## hydroxylated α-Al2O3(1-102), with 4.1 terminal OH and 4.1 bridging OH per nm², C atom (in C3H9Si; bonded to 3 H and Si; one of 3 alike) of reacted SiMe3Cl (split into C3H9Si (on O) and Cl (on Al)), coverage 0.82 per nm²
PBEsol ΔSCF on r2SCAN+rVV10 geometries results
remark: its lab check passed, but had no case like this; other products may be lower
C 1s core ionization energy (relative to the vacuum level of the surface with no adsorbate, calibrated using one experimental peak): 289.47 eV

## diamond cubic Si, Sn–Ni complex (Sn_Si–Ni_i), charge +1, spin 1/2, about Cs symmetry, nucleus: Ni with 5 Si at 2.26 to 2.38 Å and 1 Sn at 2.52 Å, part of the defect and with the most spin
DD-PBE0 on HSE06 geometries results
remark: sensitive to the k-mesh
Voronoi atomic spin population ρ: 0.167 electrons

## (0001)-oriented wurtzite Al0.67Sc0.33N between short-circuited titanium-terminated TiN(111) electrodes, 8 cation planes thick, ordered alloy with zigzag chains of the rarer cation, rock-salt TiN strained to fit the film, abrupt single-domain model, with Ta in place of the metal of the electrode's first plane at its top interface, polarized toward the top interface
RPBE on r2SCAN+rVV10 geometries results
remark: the same calculation in HSE06 missed its lab check; the electrode is strained by up to 5.6%
electron Schottky barrier height with polarization pointing away from the interface: 0.59 eV
Schottky barrier for electrons Φ_Bn (P toward the contact): 1.43 eV
hole SBH at the interface on the tail side of the polarization vector: 2.44 eV
hole barrier height for polarization directed toward the interface: 1.60 eV

## SiO2 (amorphous, surface OH: 4.1 nm⁻²), loss peak (mostly the bend of OH bonded to Si) in the infrared difference spectrum (after less before, reacting groups only, field normal to the surface, 20 cm-1 line width) of the step O-H* + SiMe3(OEt) → O-SiMe2(OEt)* + CH4, 1.5 nm² cell
r2SCAN+rVV10 results
remark: not checked against measurements; one small patch, and a learned potential made the glass; the product may have lower forms
infrared (IR) absorption intensity lost per simulation cell, as for one line of the same height: 24 km/mol

## Sn-substituted diamond (Fd-3m, Sn/(Sn+C) = 1.56%, Sn content 2.8×10²¹ cm⁻³), periodic array of neutral dopants, at the undoped r2SCAN lattice, no spin-orbit coupling
LAK on r2SCAN geometries results
remark: the same calculation in HSE06 missed its lab check; other states lie between the host-like edges
calculated dopant-induced band-gap change ΔE_g between host-derived band edges: -0.633 eV

## Ru(0001) with a (2×2) O adlayer at quarter-monolayer coverage in hcp hollows, band of the symmetric Ti-O stretch of O bonded to three Ru and Ti (mixed with the Ru-O stretch of O bonded to three Ru and Ti; one mode per cell) at the reacting site after the step TiCl4 → TiCl3* + Cl*, 1.0 nm² cell
PBEsol results
remark: not checked against measurements; the product may have lower forms
infrared intensity per cell for polarization perpendicular to the surface: 56 km/mol

## amorphous In-Zn-O with In:Zn = 1:2, O atom (neighbours Zn at 1.93 Å (which has 4 O), In at 2.05 Å (5 O), In at 2.13 Å (6 O); 3.23 Å from the defect) at an O vacancy (charge +2; the missing O was bonded to 3 Zn; nearest metals Zn at 2.1 Å, Zn at 2.2 Å, Zn at 2.8 Å, Zn at 2.8 Å and Zn at 3.2 Å)
HSE06 ΔSCF on r2SCAN geometries results
remark: not checked against measurements; a learned potential made the glass; without the cell's charged background, about 0.2 eV higher per unit of positive charge
O 1s XPS binding energy shift vs. the mean over O atoms in the defect-free film: -0.90 eV

## β-Ga2O3 [C2/m], C on O's site next to Ti on Ga's site, charge 0, spin 1/2, on the Ga site with 6 O at a mean 2.00 Å and the O site with 3 Ga at a mean 1.87 Å, about Cs symmetry, nucleus: Ga with 3 O at 1.86 to 1.89 Å and 1 C at 1.89 Å, 1.89 Å from the atom with the most spin, mean of 2 alike
DD-PBE0 on HSE06 geometries results
remark: this charge is never the stable one
nuclear quadrupole coupling constant (NQCC) of gallium-69: -32.2 MHz
Voronoi atomic spin population ρ: 0.007 electrons

## hydroxylated wurtzite ZnO(0001) surface with 5.6 OH per nm² in bridge sites, Sn atom (in C5H15N2Sn; bonded to 2 N and C, and to 2 O of the surface) of the adsorbed product of the step O-H* + SnMe(NMe2)3 → O-SnMe(NMe2)2* + HNMe2, coverage 0.92 per nm²
r2SCAN on r2SCAN+rVV10 geometries results
remark: the slab has an unscreened polarization field; the product may have lower forms
Bader charge on Sn in the ground state: 2.12 e
Bader atomic charge q(Sn) in the core-hole final state, hole charge counted: 2.33 e
number of electrons gained by the adsorbate on core-hole formation from Bader analysis, which overestimates the charge transfer: 0.33

## hydroxylated m-HfO2(-111) (2.3 terminal OH and 2.3 μ-OH per nm²), band of the Hf-O stretch of OH bonded to Hf (mixed with the torsion of OH bonded to Hf; one mode per cell) at the reacting site before the step O-H* + InMe3 → O-InMe2* + CH4, 1.3 nm² cell
r2SCAN+rVV10 results
remark: such values missed their lab check in r2SCAN+rVV10
harm. freq.: 536 cm⁻¹

## clean (111) surface of platinum, O atom (in OH; bonded to H, and to 2 Pt of the surface) of the adsorbed product of the step H2O → OH* + H* (H2O dissociates at a bond to H), coverage 0.94 per nm²
r2SCAN on r2SCAN+rVV10 geometries results
remark: the program warned about the relaxation's electronic state; the product may have lower forms
Bader charge on O in the ground state: -0.98 e
Bader atomic charge q(O) in the core-hole final state, hole charge counted: -0.77 e
number of electrons gained by the adsorbate on core-hole formation from Bader analysis, which overestimates the charge transfer: 0.61

## amorphous In-Ga-O with In:Ga = 1:2, O atom (of a hydroxyl; neighbours Ga at 1.87 Å (which has 4 O), Ga at 1.96 Å (6 O); H at 0.976 Å; 0.98 Å from the defect) at interstitial H (charge +1; as a hydroxyl; nearest metals Ga at 2.4 Å, Ga at 2.5 Å, In at 3.0 Å, Ga at 3.2 Å and Ga at 3.3 Å)
LAK with a full core hole on r2SCAN geometries results
remark: such values missed their lab check; a learned potential made the glass; includes a lasting rearrangement of the glass
O K-edge XAS onset shift vs. the same atom in the defect-free structure: 2.27 eV
centre-of-gravity shift of the O K-edge absorption spectrum with respect to the same atom in the defect-free cell: 0.91 eV

## hydrogen-terminated germanium (111) surface with a single hydrogen atom on every outermost germanium atom, ordered monolayer of the alkene C10H20 (Ge-H* + R-CH=CH2 → Ge-CH2CH2R*, R = octyl), 4.81 molecules per nm², 2 per cell
BEEF-vdW on rev-vdW-DF2 geometries results
remark: not checked against measurements
SAM formation energy per molecule vs the unfunctionalized surface and gas-phase precursor (negative if exothermic): -1.56 eV

## hydrogenated amorphous silicon (a-Si:H) containing 10% hydrogen (H12Si108 supercell), reaction Si-H + HCl → Si-Cl + H2 of one molecule with one Si-H bond, at one 1.5 Å bond picked for a low product, with the attacked Si bonded to 1 H and 3 Si, and the leaving H to 1 Si
rev-vdW-DF2 on r2SCAN+rVV10 geometries results
remark: not checked against measurements; a learned potential made the glass; some cells of the glass have a lower form
insertion energy of the intact molecule from the gas phase to a site beside the bond in the empty glass: 0.15 eV

## additional nickel atom in the amorphous Al3O3N matrix, charge +3, mean over cells' lowest sites
r2SCAN results
remark: a learned potential made the glass
atoms-in-molecules (AIM) charge on Ni: 1.23 e
net spin moment: 2 Bohr magnetons

## inward diffusion of N at the stepped Ir(211) surface, the most weakly bound atom of an adsorbed layer of 9.6 N atoms/nm² (7 per cell), with the others left on the surface, from its most stable site up to 2.15 Å deep to that 2.15 to 4.3 Å deep
r2SCAN+rVV10 + harmonic transition-state theory on rescaled rev-vdW-DF2 geometries and vibrations results
remark: not checked against measurements
log₁₀(k/s⁻¹) at 200 °C: -5.9
log₁₀(k/s⁻¹) at 300 °C: -2.6
log₁₀(k/s⁻¹) at 400 °C: -0.2